Crystal  Space group  System  Method  Remark  Result
AlAu<sub>6</sub>Pd<sub>2</sub>  C2/m  -  DFT (r2SCAN)  -  ΔE<sub>f</sub> -0.24 eV/atom
Pt<sub>6</sub>Fe<sub>4</sub>WMo  I4/mmm  -  DFT (PBEsol)  -  ΔE<sub>f</sub> -0.23 eV/atom
(100) Co<sub>3</sub>RhMn<sub>4</sub> surface  I4/mmm  6.1-Å-thick slab  DFT (r2SCAN)  -  calculated band gap E<sub>g</sub> 0.00 eV
(11-20) RhSrAs surface  P6<sub>3</sub>/mmc  6.2-Å-thick slab  DFT (PBEsol)  -  surface energy γ 1.10 J m⁻²
ordered AlP<sub>0.5</sub>Sb<sub>0.5</sub>  Pmc2<sub>1</sub>  -  DFT (r2SCAN)  -  volume per atom 24.6 Å³/atom
Pt<sub>2</sub>Sn<sub>2</sub>TiSe<sub>10</sub>  P3m1  point defect In<sub>Pt</sub> (site 1 of 2), 1 in every 6 substituted  MACE-MPA-0 (machine-learned potential)  doubtful: it includes the strain energy of another functional's geometry  ΔE<sub>sub</sub> 0.13 eV
Al<sub>2</sub>GaB<sub>2</sub>N<sub>5</sub>  Imm2  -  DFT (r2SCAN)  doubtful  hole effective mass m<sub>h</sub>* harmonically averaged over directions 0.685 m_0
NiIn2  Fddd  (010) surface, 7.0 Å film  DFT (r2SCAN)  -  surface energy γ 0.84 J m⁻²
(111) Pt<sub>3</sub>Rh surface  Pm-3m  9.0-Å-thick slab  v2-sregTM  -  work function 5.62 eV
SiTe  -  Al substituting for Si in a sheet, 1 in 18  DFT (PBEsol)  -  calculated maximum gap around the Fermi energy 0.538 eV; calculated energy gap between occupied and unoccupied states 0.000 eV
monoclinic Sb2OSSe  C2/m, no. 12  -  r2SCAN+D3(BJ)  -  unit cell dimension a 11.21 Å; b-axis lattice constant 4.062 Å; lattice constant c 10.26 Å; mass per unit volume 5.421 g/cm3; ⟨d<sub>NN</sub>⟩ 2.310 Å; interaxial angle β in the conventional cell 103.8 degrees
Al<sub>6</sub>Cu<sub>4</sub>NiRu  P4mm  neutral point defect Ru<sub>Cu</sub> (site 2 of 4), calculated in a cell of 48 atoms  DFT (r2SCAN)  -  density of states within about 0.4 eV of the Fermi energy 0.241 states/eV per atom
Ti4CrCN4  R-3m  -  PBEsol+DMFT  -  maximum PM-phase persistent d-shell moment 1.980 μ_B; largest equal-time local magnetic moment of any d shell 2.486 μ_B
ZnNi<sub>4</sub>Y<sub>2</sub>As<sub>3</sub>  C222  point defect Co<sub>Ni</sub> (site 2 of 3), 1 in every 12 substituted  DFT (r2SCAN)  -  unit cell dimension a 5.623 Å; b-axis lattice constant 5.615 Å; lattice constant c 9.854 Å; mean distance between the dopant and its 4 nearest neighbours 2.386 Å; per-atom volume change ΔV/V<sub>0</sub> 0.072 %
Zn3Se2Te  Cc  -  r2SCAN+D4  -  hole effective mass m<sub>h</sub>* harmonically averaged over directions 0.303 m_0
SnPt<sub>9</sub>Zr<sub>2</sub>  P4/mmm  point defect Co<sub>Pt</sub> (site 2 of 4), 1 in every 18 substituted  PBEsol+DMFT  -  maximum PM-phase persistent d-shell moment 0.739 μ_B; largest equal-time local magnetic moment of any d shell 1.546 μ_B
Pt<sub>2</sub>S<sub>2</sub>SeTe  P3m1  neutral point defect H<sub>i</sub>, calculated in a cell of 36 atoms  rVV10  -  density of states within about 0.4 eV of the Fermi energy 0.287 states/eV per atom
Zn<sub>2</sub>Cd<sub>3</sub>MgO<sub>6</sub>  Pm  point defect Sb<sub>Mg</sub>, 1 in every 4 substituted  DFT (PBEsol)  -  ΔE<sub>sub</sub> 3.12 eV
B<sub>4</sub>AlSbP<sub>2</sub>As<sub>2</sub>  Imm2  -  PET-MAD-S 1.6 (machine-learned potential)  -  modulus of rigidity (Hill average) 89.48 GPa; VRH-averaged elastic modulus E 215.8 GPa; max. Γ phonon freq. (computed cell) 743.6 cm⁻¹; Voigt-Reuss-Hill Poisson ratio ν<sub>VRH</sub> 0.206; Vickers hardness H<sub>V</sub> from an empirical formula 13.51 GPa; longitudinal wave speed c<sub>L</sub> in a polycrystal 7.367 km/s
Cs2LuAgCl6  Fm-3m  neutral Cl vacancy, 40-atom cell, from the pure elements  DFT (PBEsol)  -  formation energy 3.75 eV
MoNbTa<sub>2</sub>Se<sub>8</sub>  Imm2  neutral point defect V<sub>Se</sub> (site 4 of 4), pure-element reservoirs, 24-atom supercell  rVV10  -  formation energy 2.68 eV
Sc7NiCl12  R-3  -  DFT (PBEsol)  doubtful: the moment doesn't fit the electron count, so bands are partly filled on this k-mesh  calculated energy gap between occupied and unoccupied states 0.000 eV
PtSnZrS<sub>6</sub>  Cm  -  r2SCAN0  -  calculated maximum gap around the Fermi energy 2.772 eV; calculated energy gap between occupied and unoccupied states 2.772 eV
CaYPt2  Fm-3m  (110) surface, 9.7 Å film  HSEsol  doubtful  density of states within about 0.2 eV of the Fermi energy 0.362 states/eV per atom
In4AlP4Sb  I-4m2  (100) surface, 4.2 Å film  MS0  doubtful: it includes the strain energy of another functional's geometry  surface energy γ 0.53 J m⁻²
Mo<sub>2</sub>TaCN<sub>2</sub>  P-6m2  -  DFT (PBEsol)  -  C33 858.9 GPa; C44 222.1 GPa; Voigt-Reuss-Hill Poisson ratio ν<sub>VRH</sub> 0.229; longitudinal wave speed c<sub>L</sub> in a polycrystal 7.912 km/s; shear sound speed (polycrystalline) 4.689 km/s; θ<sub>D</sub>^el 712.5 K
(0001) Sn<sub>4</sub>Ni<sub>2</sub>Pt surface  R-3m  8.9-Å-thick slab  HISS  -  calculated band gap E<sub>g</sub> 0.00 eV
Cu<sub>3</sub>La<sub>2</sub>Ge  Fmmm  neutral point defect V<sub>Ge</sub>, calculated in a cell of 36 atoms  r2SCAN+D3(BJ)  -  density of states within about 0.4 eV of the Fermi energy 0.629 states/eV per atom
CuPd<sub>6</sub>Pt  P4/mmm  neutral point defect V<sub>Cu</sub>, pure-element reservoirs, 32-atom supercell  r2SCAN+SOC  -  formation energy 1.48 eV
MgFeAlO4  Imma  -  TPSS  -  highest spin moment of any atom 3.953 μ_B
Al<sub>4</sub>TaSc  F-43m  point defect La<sub>Sc</sub>, 1 in every 4 substituted  HSE03  -  density of states within about 0.4 eV of the Fermi energy 0.246 states/eV per atom
zinc-blende MgSe  F-43m  Rh substituting for Mg, 3.7% Rh  DFT-LDA  -  net spin magnetic moment per cell 2.999 μ_B; highest spin moment of any atom 1.682 μ_B